DFT results

Formula; Symmetry; Functional; Mean nearest-neighbour (NN) distance of vanadium for a coordination number of 6 [Å]
Ta2VC3 (tantalum vanadium carbide); #71; DFT-PBE; 2.177